| compound | space group | system | method | remark | result |
|---|---|---|---|---|---|
| a-InZnO (In:Zn = 5:1) | - | In atom (bonded to 6 O; 3.96 Å from the defect) at an O vacancy holding one H (charge -1; as H on metal; the missing O was bonded to 3 In; nearest metals In at 1.7 Å, In at 2.0 Å, In at 2.3 Å, In at 2.9 Å and Zn at 3.4 Å) | r2SCAN | not checked against measurements; a learned potential made the glass; the structure isn't a minimum in HSE06; it may ionize in a larger cell; metals trap two of the electrons, and in HSE06 such forms are almost never as stable as charge +1; without the cell's charged background, about 0.2 eV higher per unit of positive charge; with the core hole its sign may differ | initial-state indium 1s core-electron binding energy minus its mean value in the film without defects -0.05 eV; In 1s binding energy shift in the initial-state approximation, relative to the same atom without the defect -0.09 eV |
| AlP (F-43m) with Mg on 6.25% of the Al sites (1.5×10²¹ cm⁻³) | - | periodic array of neutral dopants, at the undoped r2SCAN lattice, no spin-orbit coupling | LAK on r2SCAN geometries | not checked against measurements | valence band maximum relative to the Fermi level in the undoped crystal with the same hole density and a uniform neutralising background 0.205 eV |
| monoclinic InGaZnO4 | No. 10 | substitutional W on the Ga site (WGa), Ga and Zn ordered in rows, charge +1, spin 1, about Cs symmetry, nucleus: Ga with 4 O at 1.88 to 1.90 Å, 3.19 Å from the atom with the most spin | HSE06 | the isotropic part lacks core polarization | principal value of A(⁶⁹Ga) closest to zero 115 MHz; gallium-69 hyperfine parameter along the principal axis of second-strongest coupling 115 MHz; largest-magnitude principal value of the ⁶⁹Ga hyperfine tensor 121 MHz |
| gas-phase silylation Cu(iPr-amd) + SiH2Cl2 → Cu(SiHCl2) + HiPr-amd | - | HiPr-amd: N,N'-diisopropylacetamidine, iPr-amd: N,N'-diisopropylacetamidinate | PW6B95-D3(BJ)//ωB97X-D3(BJ) | not checked against measurements | heat of reaction ΔH at 298 K -16.7 kJ mol⁻¹ |
| GaN | - | substitutional K on the Ga site (KGa), charge 0, spin 1, about Cs symmetry, nucleus: Ga with 4 N at 1.94 to 2.00 Å, 4.95 Å from the atom with the most spin | HSE06 | the isotropic part lacks core polarization | principal value of A(⁶⁹Ga) closest to zero -3.27 MHz; gallium-69 hyperfine parameter along the principal axis of second-strongest coupling -3.72 MHz; largest-magnitude principal value of the ⁶⁹Ga hyperfine tensor -3.77 MHz |
| In2O3 | Ia-3 | bixbyite-type structure, in shear on (011) along [100], other stresses relaxed | PBEsol | not checked against measurements; earlier instabilities weren't tested | critical engineering shear strain at the stress peak 24.5 % |
| heterobilayer of PtSSe over ZrS2, stacked AbC AcB, with atomic planes S, Pt, Se from the bottom up in the upper layer | - | atomic planes listed from the bottom, A/B/C for anions, layers strained to share one in-plane unit cell | HSE06 on r2SCAN+rVV10 geometries | not checked against measurements | calculated bandgap energy 1.54 eV |
| aqueous cleavage of the Si-Ge bond of SiH2-Ge on an edge of a ten-atom cage cut from silicon and capped with H, as on a (100) face, with Si elsewhere (a cluster model of SiGe) by water | - | pure water, 3 explicit water molecules added, direct reaction, no adduct formed | ωB97M-V/SMD//B3LYP-D4 | this method missed its lab check; ωB97M-V's barriers for Ge and SiGe are far above those from measured etch rates | gas-phase electronic energy component of the Gibbs free energy of activation at 25 °C 83.9 kJ mol⁻¹; contribution of implicit solvation to the free energy of activation at 25 °C -14.8 kJ mol⁻¹; ZPE contribution to ΔG‡ at 25 °C -15.8 kJ mol⁻¹; thermal enthalpy term ΔH‡_therm of the Gibbs energy of activation at 25 °C 0.6 kJ mol⁻¹; entropy correction (-TΔS) to the Gibbs activation energy at 25 °C 43.7 kJ mol⁻¹ |
| (2×2)-O/Ru(0001) (0.25 ML, hcp hollow) | - | C atom (bonded to 3 H and C) of intact adsorbed Pt(MeCp)Me3, coverage 0.99 × 10¹⁴ cm⁻² | r2SCAN+rVV10 | partly dissociated, with a bond stretched by over 18% | perpendicular height above the outermost heavy atom of the adsorbate-free substrate 2.4 angstrom |
| ordered Hf0.5Zr0.5O2 | No. 7 | H–Mg defect pair (H_i–Mg_Hf), polar orthorhombic phase, Hf and Zr in alternate (001) planes, charge 0, spin 1/2, about C1 symmetry, nucleus: Mg with 7 O at 2.06 to 2.36 Å and 1 H at 2.14 Å, part of the defect, 2.1 Å from the atom with the most spin | PBEsol on HSE06 geometries | this charge is never the stable one; the isotropic part lacks core polarization | A_iso(²⁵Mg) 2.71 MHz; ²⁵Mg axial hyperfine parameter b (A∥ = a + 2b) -0.17 MHz |
| hexagonal Zr | No. 194 | Ge diffusing by the vacancy mechanism, Zr-site substitutional–vacancy pair, vacancy also on the Zr site | r2SCAN | - | Ge magnetic moment at the saddle point 0 μB; relaxation volume ΔV_rel at the transition state -16.3 Å³; shortest Ge-Zr interatomic distance at the saddle point 2.78 angstrom |
| hexagonal Al3Ir | No. 194 | - | PBEsol + non-self-consistent spin-orbit coupling on rescaled r2SCAN geometries | not checked against measurements | bulk Sharvin conductance per unit area in the [11-20] direction at 300 K 0.267 ×10¹⁵ S/m² |
| (CH3)3CNH2* + O* → CH3C(CH2)(CH3)NH2* + OH* on Mo(110) predosed to 10.7 O per nm² | - | cell cross-section 1.12 nm^2 | optB88-vdW//rev-vdW-DF2 | the same calculation in rev-vdW-DF2 missed its lab check on clean surfaces' barriers; the layer has a lower arrangement that the search missed; the layer rearranges into a higher form than its reference, and a lower one may exist | activation energy relative to the separately adsorbed reactants 1.64 eV; transition-state energy relative to that on the clean surface, both referenced to the gas phase 0.46 eV |
| Si dangling bond (backed by three Si) with added OH near the interface of SiO2 on Si0.75Ge0.25(001) strained to Si | - | 0.8 Å from interface 2 on the Si0.75Ge0.25 side | r2SCAN | one site in one model; its depth differs with its charge; this method missed its lab check | O–H bond length in charge state 0 0.964 angstrom; harmonic O-H bond-stretching frequency, q = 0 3776 cm-1; anharmonic O-H stretch LVM frequency, charge state 0 3603 cm-1; harmonic O–²H stretching frequency, charge state 0 2749 cm-1; anharmonic O–D stretching-mode wavenumber (q = 0) 2657 cm-1 |
| diffusion of the interstitial Cu in bulk WC-type TaN | - | - | RPBE | not checked against measurements; a path might leave an antisite behind | migration energy barrier 3.78 eV |
| one He atom on free-standing monolayer 1H-MoS2 with a vacancy of one Mo and all its six S neighbours | - | at the top of the permeation barrier | HSE06-D3(BJ) on r2SCAN+rVV10 geometries | - | magnetic moment from the integrated net spin density 6 μB; calculated band gap at Γ for a periodic sheet of 74 atoms 0.91 eV |
| wurtzite BeO | P63mc | B on O's site, charge -3, no free-carrier scattering, 1e20 defects/cm³, 300 K, relaxation-time approximation | PBEsol (partly with r2SCAN force constants) + T-matrix and Boltzmann transport | the same calculation in r2SCAN missed its lab check on dopants that give free carriers; the defect's scattering is probably a little low | frequency below which phonons contribute 50% of κL 5.4 THz; phonon MFP at 50% thermal conductivity accumulation 120 nm |
| initially adsorbate-free Al(110) slab with Br added at an areal density of 6.7 nm⁻² | - | recoil ejection of AlBr from the surface, whole AlBr group kicked away from the surface along its normal, ligands shared with neighbours included, 7 Al-Al, 1 Al-Br and 1 Br-Al surface bonds, Al 2.24 Å below the topmost atom, 0.90 nm² slab cell at 0 K, single trajectory, 3.651 eV recoil | r2SCAN molecular dynamics | - | PE gain (t = 195.98 fs) 2.24 eV; PE gain (t = 246.62 fs) 2.71 eV; PE gain (t = 305.06 fs) 2.67 eV |
| adsorbate-free Co(0001) | - | Hf atom (bonded to 10 C and 2 Cl, and to 2 Co of the surface) of intact adsorbed HfCp2Cl2, coverage 1.19 × 10¹⁴ cm⁻² | r2SCAN on r2SCAN+rVV10 geometries | - | net Bader charge of the hafnium atom in the ground state 2.01 e; Bader charge of Hf with the core hole (hole charge included) 1.65 e; spin magnetic moment localised on the hafnium site in the ground state (GS) -0.09 μB; m_spin at the Hf site (core hole present) -0.13 μB; extra electrons in the adsorbate's Bader volumes with the core hole relative to the ground state (overestimate of charge transfer) 1.06 |
| orthorhombic Hf0.5Zr0.5O2 between W(001) electrodes | - | W atom (bonded to 1 N at 1.90 Å and 9 W at 2.66 to 3.40 Å; bonded to the added N; in the electrode's outer plane that the polarization points away from) at N on O's site (1.8 Å into the orthorhombic Hf0.5Zr0.5O2 from the electrode's outer plane that the polarization points away from) in a stack | r2SCAN ΔSCF | atoms' shifts narrowly missed their lab check; one small model of the interface | W 4f7/2 core-electron binding energy (CEBE) from the Fermi level, with one-line calibration to experiment 30.97 eV; W 4f binding energy shift with respect to the average peak position within the electrode without the defect 0.00 eV |
| a-InZnO (In:Zn = 1:5) | - | 60 Zn atoms, quenched sample no. 3, free of defects | r2SCAN with semicore states | such values missed their lab check; a learned potential made the glass | absolute zinc-67 quadrupolar coupling C_Q averaged over all zinc atoms 21.1 MHz; ⁶⁷Zn QCC C_Q (mean magnitude over the 53 atoms with oxygen coordination number 4) 20.4 MHz; ⁶⁷Zn QCC C_Q (mean magnitude over the 6 atoms with oxygen coordination number 5) 21.4 MHz |
| orthorhombic HfO2 | No. 29 | Mn interstitial (Mn_i) | HSE06 | this charge state isn't settled | nearest-neighbour Mn–O distance, charge state -1 1.96 angstrom; nearest-neighbour Mn–O distance, charge state -2 1.95 angstrom; nearest-neighbour Mn–O distance, charge state -3 1.96 angstrom |
| OH-terminated α-cristobalite SiO2(101) with 4.9 OH nm⁻² as single silanols | - | reaction Sn-O-H* + Ti(OMe)4 → Sn-O-Ti(OMe)3* + MeOH (next cycle's ligand exchange; following O-H* + SnCl4 → O-SnCl3* + HCl and then O-SnCl3* + H2O → O-SnCl2(OH)* + HCl and then O-SnCl2(OH)* + H2O → O-SnCl(OH)2* + HCl and then O-SnCl(OH)2* + H2O → O-Sn(OH)3* + HCl; the grafted Sn is bonded to one O and one OH of the surface), slab area 1.63 nm² per cell | r2SCAN+rVV10 | this method missed its lab check on barriers; a lower path may exist; other bonds change too; the starting surface has a lower form | activation energy from the adsorbed state 0.76 eV; transition-state energy relative to the separated reactants -1.33 eV; ΔE‡_rev (adsorbed products → TS) 0.26 eV; largest energy rise from any state to any later state along the reaction coordinate, including product desorption 1.63 eV |
| isolated Pd adatom at a close-packed step edge of Cu(100) | - | - | transition-state theory on PBEsol with r2SCAN+rVV10's prefactor | the same calculation in r2SCAN+rVV10 missed its lab check on barriers | Γ_hop per path for step descent at 25 °C 3e-09 s⁻¹; Γ_hop per path for step descent at 100 °C 5.1e-05 s⁻¹; Γ_hop per path for step descent at 250 °C 3.4 s⁻¹; Γ_hop per path for step descent at 400 °C 1600 s⁻¹ |
| initially bare W(110) after adding 14.2 F per nm² | - | one impact of a neutral 15 eV Ar atom, impinging along the normal 0.1 Å from the top atom (F), path 0.08 Å from F raised 1.6 Å above the top and 1.37 Å from W at the top, 0 K substrate, snapshot at maximum force on the projectile | PBEsol on r2SCAN geometries | not checked against measurements; one trajectory, not a mean | E_pot relative to the resting slab plus the isolated projectile 6.07 eV |
| hexagonal Ti | No. 194 | freestanding 0.76-nm-thick (10-10)-oriented thin film, 6-atomic-layer slab, Ti-terminated on both sides with an unrelaxed first interlayer spacing of 0.85 Å | PBEsol on rescaled r2SCAN geometries | this method missed its lab check on elements' work functions; the relaxation wasn't fully converged | electron work function 3.91 eV |
| H-terminated Si(100)-(2×1) with one H per dimer atom | - | reaction Si-H* + Y(MeCp)3 → Si-Y(MeCp)2* + MeCpH (ligand exchange on a hydrogen-ended surface), slab area 1.18 nm² per cell | r2SCAN+rVV10 | not checked against measurements | reactant Ead (negative for exothermic adsorption) -0.65 eV; net energy change from isolated reactants to isolated products 0.84 eV; E_rxn at the preferred site among those considered (non-interacting reactants to non-interacting products) 0.47 eV; reaction energy from isolated reactants to adsorbed products (before desorption) 0.41 eV; volatile by-product desorption energy 0.43 eV |
| MnP-type NiSi with Co substituted on Si sites at the (101) twin boundary | - | 1 solute atom per 1.01 nm² | r2SCAN | not checked against measurements; the solute relaxes over 1 Å off that site | segregation energy at the most stable site, relative to a substitutional site in bulk NiSi (negative = favorable segregation) -0.07 eV |
| β-Ga2O3 | C2/m | vacancy of O next to a vacancy of O, charge +1, spin 1/2, on the O site with 3 Ga at a mean 1.91 Å and the O site with 3 Ga at a mean 1.87 Å, about C1 symmetry, nucleus: Ga with 5 O at 1.90 to 2.03 Å, 3.57 Å from the atom with the most spin | DD-PBE0 on HSE06 geometries | this charge is never the stable one | nuclear quadrupole coupling constant (NQCC) of gallium-69 30.2 MHz; net unpaired spin inside the atomic Voronoi polyhedron 0.094 electrons |
| AlSb | - | substitutional Ir on the Al site (IrAl) | r2SCAN+rVV10 | - | nearest-neighbour Ir–Sb distance, charge state +2 2.57 angstrom; Ir off-site displacement, q = +2 0.09 angstrom; nearest-neighbour Ir–Sb distance, charge state +1 2.57 angstrom; Ir off-site displacement, q = +1 0.03 angstrom; nearest-neighbour Ir–Sb distance, charge state 0 2.56 angstrom; Ir off-site displacement, q = 0 0.22 angstrom |
| hexagonal Pd2Si | No. 189 | substitutional Zn on the Si site (ZnSi), lowest-energy inequivalent site | optB86b-vdW on r2SCAN geometries | not checked against measurements | solution energy of Zn relative to bulk Zn and bulk Si 0.54 eV |
| rutile (TiO2) | - | substitutional Pt on the Ti site (PtTi), M_tot = 2 μ_B at q = +2, M_tot = 1 μ_B at q = +1 | HSE06 | the spin is unsure; depends on the cell's size; such energies were too low in their lab check | vertical emission energy for radiative electron capture at charge state +2 1.94 eV |